DFT results

Zr3Ba4O10 [I4/mmm, #139] by MACE-MPA-0 (machine-learned potential) => modulus of rigidity (Hill average) 67.46 GPa, isotropic Young's modulus in the Voigt–Reuss–Hill (VRH) scheme 171.8 GPa, elastic tensor component C11 240.4 GPa, elastic tensor component C12 67.79 GPa, elastic tensor component C13 73.05 GPa, elastic tensor component C33 229.4 GPa
Pb3SnSe2Te2 [R3m] by PET-MAD-S 1.6 (machine-learned potential) => modulus of rigidity (Hill average) 20.52 GPa, isotropic Young's modulus in the Voigt–Reuss–Hill (VRH) scheme 52.72 GPa, elastic tensor component C11 68.87 GPa, elastic tensor component C12 23.35 GPa, elastic tensor component C13 32.50 GPa, elastic tensor component C33 53.75 GPa
SnPb2Cd2S5 [R3m, #160] by DFT-r2SCAN => modulus of rigidity (Hill average) 25.98 GPa, isotropic Young's modulus in the Voigt–Reuss–Hill (VRH) scheme 68.99 GPa, elastic tensor component C11 99.16 GPa, elastic tensor component C12 51.92 GPa, elastic tensor component C13 50.25 GPa
ZnSrOTe [Cmc21, #36] by MACE-MPA-0+D3(BJ) (machine-learned potential) => modulus of rigidity (Hill average) 25.53 GPa, isotropic Young's modulus in the Voigt–Reuss–Hill (VRH) scheme 65.71 GPa, Hill-averaged Poisson ratio 0.287, polycrystalline longitudinal elastic wave velocity v_l 3.997 km/s, transverse acoustic velocity v_T in polycrystalline form 2.184 km/s, Debye temperature Θ_D from the average sound velocity 254.9 K
Zn2IrY3 [P4/mmm, #123] by MACE-MPA-0 (machine-learned potential) => modulus of rigidity (Hill average) 35.81 GPa, isotropic Young's modulus in the Voigt–Reuss–Hill (VRH) scheme 92.61 GPa, elastic tensor component C11 120.5 GPa, elastic tensor component C12 66.65 GPa, elastic tensor component C13 55.06 GPa, elastic tensor component C33 89.17 GPa
Ga2CuCaGe [I4mm, #107] by MACE-MPA-0 (machine-learned potential) => modulus of rigidity (Hill average) 29.68 GPa, isotropic Young's modulus in the Voigt–Reuss–Hill (VRH) scheme 76.29 GPa, elastic tensor component C11 88.37 GPa, elastic tensor component C12 30.44 GPa, elastic tensor component C13 46.97 GPa, elastic tensor component C33 121.3 GPa
ordered In0.8Ga0.2P0.6Sb0.4 [Imm2, #44] by DFT-PBEsol => modulus of rigidity (Hill average) 27.57 GPa, isotropic Young's modulus in the Voigt–Reuss–Hill (VRH) scheme 71.26 GPa, Hill-averaged Poisson ratio 0.292, empirically estimated Vickers hardness 4.163 GPa, polycrystalline longitudinal elastic wave velocity v_l 4.253 km/s, transverse acoustic velocity v_T in polycrystalline form 2.304 km/s
TaSnF6 [Fm-3m, #225] by PET-OMat-S (machine-learned potential) => modulus of rigidity (Hill average) 8.74 GPa, isotropic Young's modulus in the Voigt–Reuss–Hill (VRH) scheme 24.63 GPa, elastic tensor component C11 89.90 GPa, elastic tensor component C12 22.29 GPa, elastic tensor component C44 1.79 GPa, Hill-averaged Poisson ratio 0.408